Computed values

* LaPtGa (Pnma), r2SCAN structure, axes b < a < c: DFT-PBEsol ballistic conductance per unit area across the (001) plane 0.299 ×10¹⁵ S/m², ballistic conductance per unit area across the (100) plane 0.325 ×10¹⁵ S/m², ballistic conductance per unit area across the (010) plane 0.359 ×10¹⁵ S/m², ballistic conductance per unit area across the (110) plane 0.368 ×10¹⁵ S/m², ballistic conductance per unit area across the (101) plane 0.316 ×10¹⁵ S/m², ballistic conductance per unit area across the (011) plane 0.352 ×10¹⁵ S/m²
* TiN (Fm3̄m, cubic), self-supporting film (orientation (100), thickness 0.21 nm), 1 monolayer, 300 K, transport along [011]: PBEsol on rescaled r2SCAN geometries (remark: not checked against measurements) G_ball/W (ΔEF = -0.2 eV) 3.08 G₀/nm, G_ball/W (ΔEF = -0.1 eV) 3.45 G₀/nm, G_ball/W (ΔEF = +0.1 eV) 3.95 G₀/nm, G_ball/W (ΔEF = +0.2 eV) 4.43 G₀/nm
* diamond cubic Si, interstitial fluorine atom paired with carbon on a lattice site (Fᵢ–C_Si), charge 0, spin 1/2, about Cs symmetry, nucleus: Si with 4 Si at 2.35 to 2.41 Å, 4.17 Å from the atom with the most spin, mean of 2 alike: DFT-HSE06 (remark: this charge is never the stable one; probably depends on the cell's size) Voronoi spin population of the atom 0.004 electrons, s-orbital spin population in the atom's PAW sphere 0.003 electrons
* β-Si₃N₄, interstitial oxygen atom paired with aluminum on the silicon site (Oᵢ–Al_Si), charge 0, spin 1/2, about C1 symmetry, nucleus: Si with 4 N at 1.73 to 1.74 Å, 3.29 Å from the atom with the most spin: PBEsol on HSE06 geometries (remark: the isotropic part lacks core polarization) isotropic hyperfine constant a(²⁹Si) 10.9 MHz, b(²⁹Si) (A∥ = a + 2b) -0.53 MHz
* bare AlN(101̄0) surface, surface Al atom (bonded to 3 N, and to Cl of the adsorbate; level with the adsorbate-free surface's top heavy atom) beside reacted SiH2Cl2 (split into ClH2Si (on Al and N) and Cl (on Al)), at a coverage of 1.08/nm²: HSE06 ΔSCF on r2SCAN+rVV10 geometries (remark: its lab check passed, but had no case like this; other products may be lower) Al 2p3/2 core-level shift with respect to the substrate line 1.28 eV
* one Ir atom adsorbed on 6% biaxially tensile-strained free-standing pristine monolayer 1H-WSe₂: r2SCAN+rVV10 (remark: this method missed its lab check) binding energy at the global-minimum site with respect to the free atom, positive if bound 5.78 eV, ΔETS for atom permeation, referenced to the gas-phase atom -4.13 eV, energy change on moving one Ir atom from the bulk to its most stable site 1.80 eV, transition-state energy of through-layer migration, bulk iridium as reference 3.46 eV
* the gas-phase protolysis Al(CH3)3 + HCOOH → Al(HCOO)(CH3)2 + CH4: r2SCAN-D4//ωB97X-D3(BJ) 298 K reaction enthalpy -219.2 kJ/mol
* H₃O⁺-assisted hydrolysis of Si(CH₃)₃–NHSiH₃ (a cluster mimicking SiCN) at the Si–N bond in water, 3 additional explicit water molecules, 1 M etchant, associative mechanism: r2SCAN-D4/SMD//B3LYP-D4 (remark: this method missed its lab check; ωB97M-V's Si-N barriers are far below those from measured etch rates) activation free energy at 25 °C (largest rise from the reactants or any earlier minimum) 40.4 kJ/mol, per-bond log10 TST rate (rate in s⁻¹) for 1 M etchant at T = 25 °C 5.7
* O at the coincidence interface of Ir(111) with Si-terminated 3C-SiC(111), one solute atom per 0.77 nm², matched at 4:3 surface cells, rotated by 30°, SiC strained by 1.9% and 1.9%: RPBE (remark: not checked against measurements; an idealized interface, with no sites tried inside the SiC) segregation energy at the most stable site, relative to a substitutional site in bulk Ir (negative = favorable segregation) -2.38 eV
* CoNb₄P (P4/mcc, tetragonal), geometry optimized at the r²SCAN level: LAK ballistic conductance per unit area across the (001) plane 0.324 ×10¹⁵ S/m², ballistic conductance per unit area across the (100) plane 0.288 ×10¹⁵ S/m², ballistic conductance per unit area across the (110) plane 0.307 ×10¹⁵ S/m², ballistic conductance per unit area across the (101) plane 0.318 ×10¹⁵ S/m², ballistic conductance per unit area across the (111) plane 0.319 ×10¹⁵ S/m²
* shandite-type Sn₂Ni₃S₂ (R3̄m, rhombohedral), geometry optimized at the r²SCAN level: DFT-HSE06 (ρ₀λ)_a, constant mean free path 13.9 ×10⁻¹⁶ Ω m², (ρ₀λ)_c, constant mean free path 26.5 ×10⁻¹⁶ Ω m², resistivity-mean free path product ρλ in the constant-λ approximation (from the orientationally averaged conductivity) 16.5 ×10⁻¹⁶ Ω m²
* gaseous Ta(NEt2)3, name: tris(diethylamido)tantalum: ωB97M-V//ωB97X-D3(BJ) singlet–triplet electronic energy gap (ET − ES) 0.31 eV